Calculated properties

Crystal, Case, Functional, Remark, Result
the (31-42) twin boundary in hcp Ti, -, LDA + Landauer transport, the same calculation in r2SCAN missed its lab check; may depend on the cell's size; its magnetic state is unsure, AR 2.52 fΩ m²; R̄ 61.7 %; G/A (Landauer) 0.2448 ×10¹⁵ S/m²
Σ59 (7-13)[11-2] symmetric tilt grain boundary in fcc Al, -, r²SCAN + Landauer transport, this method missed its lab check, AR 0.356 fΩ m²; R̄ 33.6 %; G/A (Landauer) 0.9457 ×10¹⁵ S/m²
bcc W(110)/S/bcc W(110) junction with 3.5 S atoms per nm², "from bottom to top, no twist between close-packed directions", PBEsol + SOC + Landauer transport, the same calculation in r2SCAN missed its lab check on sharp joins of pure metals; an idealized interface, AR 0.707 fΩ m²; R̄ 34.5 %; G/A (Landauer) 0.4888 ×10¹⁵ S/m²
(213) twin boundary in θ-CuAl2, -, LAK + Landauer transport, the same calculation in r2SCAN missed its lab check on pure metals' clean boundaries; may include another fault beside the boundary, AR 0.681 fΩ m²; R̄ 39.9 %; G/A (Landauer) 0.5852 ×10¹⁵ S/m²
hcp Ru(10-10)/6.9 N atoms per nm²/hcp Ru(10-10) junction, "from bottom to top, no twist between close-packed directions", r²SCAN + Landauer transport, this method missed its lab check on sharp joins of pure metals; an idealized interface; it has moments that may be an artifact, AR 0.725 fΩ m²; R̄ 50.6 %; G/A (Landauer) 0.6982 ×10¹⁵ S/m²
Σ55 (756)[11-2] symmetric tilt grain boundary in fcc Ir, -, r²SCAN + Landauer transport, this method missed its lab check, AR 0.464 fΩ m²; R̄ 47.1 %; G/A (Landauer) 1.014 ×10¹⁵ S/m²
the CsCl-type NiAl(110) / one sheet of 2H-TaS2 / CsCl-type NiAl(110) junction, "listed from the bottom up, matched at 4:5:4 surface cells, strained by up to 1.4%, each crystal's close-packed rows turned from the last one's by 25° then 25°, taking the sheet's zigzag rows", PBEsol + Landauer transport, the same calculation in r2SCAN missed its lab check on sharp joins of pure metals; an idealized interface, AR 9.14 fΩ m²; R̄ 90.4 %; G/A (Landauer) 0.09893 ×10¹⁵ S/m²
CsCl-type NiAl(110) / 6 atomic planes of Ta-terminated anti-CdI2-type Ta2N(0001) / CsCl-type NiAl(110) junction, "bottom layer first, near-coincidence cell with 8, 11 and 8 surface unit cells, strain no more than 3.2%, twist angles between neighbouring crystals' close-packed directions θ_1 = 8°, θ_2 = 8°", r²SCAN + Landauer transport, this method missed its lab check on sharp joins of pure metals; an idealized interface, AR 2.22 fΩ m²; R̄ 69.6 %; G/A (Landauer) 0.3140 ×10¹⁵ S/m²
fcc Cu(111) / D022 Al3Ti(112) junction, "layers listed bottom to top, 15:3 commensurate supercell, up to 2.2% strain, close-packed directions misaligned by 11° between successive crystals", r²SCAN + Landauer transport, this method missed its lab check on sharp joins of pure metals; an idealized interface; it has moments that may be an artifact, AR 1.34 fΩ m²; mean probability of electron backscattering into the lower Cu for incidence from that side 67.7 %; mean R for electrons entering the interface from the upper Al3Ti 29.0 %; G/A (Landauer) 0.3613 ×10¹⁵ S/m²
the Ti-terminated rock-salt TiN(111) / hcp Ru(0001) junction, "listed from the bottom up, matched at 7:9 surface cells, strained by up to 1.2%, each crystal's close-packed rows turned from the last one's by 19°", LAK + Landauer transport, the same calculation in r2SCAN missed its lab check on sharp joins of pure metals; an idealized interface, AR 0.959 fΩ m²; average electron reflection probability R from the lower TiN side 53.8 %; mean electron reflection probability for incidence from the upper Ru 64.4 %; G/A (Landauer) 0.6169 ×10¹⁵ S/m²
fcc Cu(111)/S/fcc Cu(111) junction with 3 S atoms per nm², "written from bottom to top, close-packed rows parallel, upper lead a twin of the lower", r²SCAN + Landauer transport, this method missed its lab check on sharp joins of pure metals; an idealized interface, AR 0.377 fΩ m²; R̄ 29.6 %; G/A (Landauer) 0.7853 ×10¹⁵ S/m²
asymmetric 74° grain boundary (-2 -8 5)/(6 -2 9) in L10 TiAl, -, r²SCAN + Landauer transport, "this method missed its lab check on pure metals' clean boundaries; a lower structure may exist; a form of nearly equal energy has another resistance; without spin, though a magnetic state lies lower", AR 1.35 fΩ m²; average probability that an electron coming from the (-2 -8 5) grain is reflected 54.0 %; average probability that an electron coming from the (6 -2 9) grain is reflected 52.2 %; G/A (Landauer) 0.3929 ×10¹⁵ S/m²
the hcp Ru(0001) / Mo-terminated A15 Mo3Si(001) junction, "listed from the bottom up, matched at 15:4 surface cells, strained by up to 1.1%, each crystal's close-packed rows turned from the last one's by 14°", LAK + Landauer transport, the same calculation in r2SCAN missed its lab check on sharp joins of pure metals; an idealized interface; may not be converged, AR 1.25 fΩ m²; mean probability of electron backscattering into the lower Ru for incidence from that side 72.5 %; mean R for electrons entering the interface from the upper Mo3Si 43.1 %; G/A (Landauer) 0.4641 ×10¹⁵ S/m²
"twin boundary in NiSi (MnP-type, twin plane (221))", -, r²SCAN + Landauer transport, this method missed its lab check on pure metals' clean boundaries; a lower structure may exist, AR 1.70 fΩ m²; R̄ 51.0 %; G/A (Landauer) 0.3000 ×10¹⁵ S/m²
(771)/(113) asymmetric tilt interface between two fcc Rh grains in the Σ3 misorientation about [1-10], -, LAK + Landauer transport, the same calculation in r2SCAN missed its lab check, AR 0.227 fΩ m²; average probability that an electron coming from the (771) grain is reflected 34.3 %; average probability that an electron coming from the (113) grain is reflected 35.5 %; G/A (Landauer) 1.538 ×10¹⁵ S/m²
C54 TiSi2 (112) twin boundary, cell setting with a < b < c, PBEsol + Landauer transport, the same calculation in r2SCAN missed its lab check on pure metals' clean boundaries, AR 1.54 fΩ m²; R̄ 48.8 %; G/A (Landauer) 0.3177 ×10¹⁵ S/m²
the Σ7 (321)[-111] symmetric tilt grain boundary in CsCl-type RuAl, -, LAK + Landauer transport, the same calculation in r2SCAN missed its lab check on pure metals' clean boundaries, AR 1.18 fΩ m²; R̄ 61.7 %; G/A (Landauer) 0.5218 ×10¹⁵ S/m²
(31-43) twinning boundary in Hf (hcp), -, LAK + Landauer transport, the same calculation in r2SCAN missed its lab check; may depend on the cell's size, AR 3.72 fΩ m²; R̄ 65.5 %; G/A (Landauer) 0.1760 ×10¹⁵ S/m²
~4 Å melt-quenched TiO barrier between hcp Ru(0001) contacts, "best of 3 small samples by total energy, bottom/middle/top order, close-packed rows ∥ close-packed rows", PBEsol + Landauer transport, the same calculation in r2SCAN missed its lab check on sharp joins of pure metals; a learned potential made the glass, AR 4.64 fΩ m²; R̄ 88.6 %; G/A (Landauer) 0.1911 ×10¹⁵ S/m²
Ni substituting for Al at the asymmetric 52.2° grain boundary (3 -4 0)/(2 -11 10) (Σ75) in CsCl-type NiAl, "lowest arrangement found, 6.5 antisite atoms per nm²", PBEsol + Landauer transport, the same calculation in r2SCAN missed its lab check on pure metals' clean boundaries; a lower structure may exist; may depend on the cell's size; may not be converged, AR 0.841 fΩ m²; average probability that an electron coming from the (3 -4 0) grain is reflected 46.3 %; average probability that an electron coming from the (2 -11 10) grain is reflected 46.7 %; G/A (Landauer) 0.5530 ×10¹⁵ S/m²
asymmetric 40.5° grain boundary (5 -14 3)/(-5 -13 6) (Σ23) in CsCl-type ScAl, -, r²SCAN + Landauer transport, this method missed its lab check on pure metals' clean boundaries; may depend on the cell's size; may not be converged, AR 4.42 fΩ m²; R̄ 62.7 %; G/A (Landauer) 0.1420 ×10¹⁵ S/m²
the Σ15 (5-12)[11-2] symmetric tilt grain boundary in fluorite NiSi2, -, r²SCAN + Landauer transport, this method missed its lab check on pure metals' clean boundaries, AR 3.58 fΩ m²; R̄ 65.7 %; G/A (Landauer) 0.1838 ×10¹⁵ S/m²
bcc Mo(110)–bcc Ta(110)–bcc Mo(110) double-interface system with 2 Ta planes, "bottom → top, ε_max = 3.1%, close-packed rows ∥", LAK + Landauer transport, the same calculation in r2SCAN missed its lab check on sharp joins of pure metals; an idealized interface, AR 0.819 fΩ m²; R̄ 47.0 %; G/A (Landauer) 0.5736 ×10¹⁵ S/m²
the Σ9 (111)/(-1-15)[1-10] asymmetric tilt grain boundary in rock-salt HfN, -, r²SCAN + Landauer transport, this method missed its lab check on pure metals' clean boundaries; a lower structure may exist; may not be converged, AR 1.85 fΩ m²; average probability that an electron coming from the (111) grain is reflected 69.1 %; average probability that an electron coming from the (-1-15) grain is reflected 66.6 %; G/A (Landauer) 0.3666 ×10¹⁵ S/m²
C11b WSi2(110)/C11b WSi2(110) contact with 7 atomic layers of N-terminated B1 TiN(111) inserted at the interface, "bottom layer first, near-coincidence cell with 3, 7 and 3 surface unit cells, strain no more than 1%, twist angles between neighbouring crystals' close-packed directions θ_1 = 19°, θ_2 = 19°", LAK + Landauer transport, "the same calculation in r2SCAN missed its lab check on sharp joins of pure metals; an idealized interface; sensitive to the cell, as the crystal has few channels", AR 12.1 fΩ m²; R̄ 61.0 %; G/A (Landauer) 0.05054 ×10¹⁵ S/m²
(55-1)/(117) asymmetric tilt interface between two fcc Ag grains in the Σ3 misorientation about [1-10], -, r²SCAN + Landauer transport, this method missed its lab check; a lower structure may exist, AR 0.105 fΩ m²; average probability that an electron coming from the (55-1) grain is reflected 10.4 %; average probability that an electron coming from the (117) grain is reflected 6.61 %; G/A (Landauer) 0.8088 ×10¹⁵ S/m²
the asymmetric 68° grain boundary (6 1 -13)/(-6 5 -7) in D022 Al3Ti, -, r²SCAN + Landauer transport, this method missed its lab check on pure metals' clean boundaries, AR 2.40 fΩ m²; average probability that an electron coming from the (6 1 -13) grain is reflected 56.5 %; average probability that an electron coming from the (-6 5 -7) grain is reflected 54.7 %; G/A (Landauer) 0.2317 ×10¹⁵ S/m²
fcc Ir(111) / L12 Al3Sc(111) junction, "layers listed bottom to top, 13:3 commensurate supercell, up to 1.1% strain, close-packed directions misaligned by 16° between successive crystals", r²SCAN + Landauer transport, this method missed its lab check on sharp joins of pure metals; an idealized interface, AR 1.53 fΩ m²; mean probability of electron backscattering into the lower Ir for incidence from that side 80.1 %; mean R for electrons entering the interface from the upper Al3Sc 32.5 %; G/A (Landauer) 0.3679 ×10¹⁵ S/m²
(111)-oriented fcc Cu/fcc Rh bimetallic interface, "layers listed bottom to top, 13:12 commensurate supercell, up to 1.1% strain, close-packed directions misaligned by 16° between successive crystals", PBEsol + Landauer transport, the same calculation in r2SCAN missed its lab check; an idealized interface, AR 0.427 fΩ m²; mean probability of electron backscattering into the lower Cu for incidence from that side 18.2 %; mean electron reflection probability for incidence from the upper Rh 59.4 %; G/A (Landauer) 0.9082 ×10¹⁵ S/m²
hcp Ru(0001) / C2/m Al8Mo3(010) junction, "layers listed bottom to top, 14:1 commensurate supercell, up to 2.4% strain, close-packed directions misaligned by 9° between successive crystals", LAK + Landauer transport, "the same calculation in r2SCAN missed its lab check on sharp joins of pure metals; an idealized interface; sensitive to the cell, as the crystal has few channels", AR 67.9 fΩ m²; mean probability of electron backscattering into the lower Ru for incidence from that side 99.3 %; mean R for electrons entering the interface from the upper Al8Mo3 52.7 %; G/A (Landauer) 0.01120 ×10¹⁵ S/m²
the fcc Cu(111) / bcc Mo(110) junction, "the lowest in energy of 3 small samples, listed from the bottom up, matched at 10:8 surface cells, strained by up to 0.9%, each crystal's close-packed rows turned from the last one's by 6°, with about 50% of the atoms exchanged at random between the two interfacial planes", r²SCAN + Landauer transport, "this method missed its lab check on sharp joins of pure metals; the mixing is imposed, and needn't be stable", AR 1.17 fΩ m²; mean probability of electron backscattering into the lower Cu for incidence from that side 56.1 %; mean electron reflection probability for incidence from the upper Mo 58.1 %; G/A (Landauer) 0.4871 ×10¹⁵ S/m²
Σ9 (111)/(-1-15)[1-10] asymmetric tilt grain boundary in rock-salt ZrN, -, PBEsol + Landauer transport, the same calculation in r2SCAN missed its lab check on pure metals' clean boundaries, AR 1.72 fΩ m²; average probability that an electron coming from the (111) grain is reflected 67.2 %; average probability that an electron coming from the (-1-15) grain is reflected 64.6 %; G/A (Landauer) 0.3839 ×10¹⁵ S/m²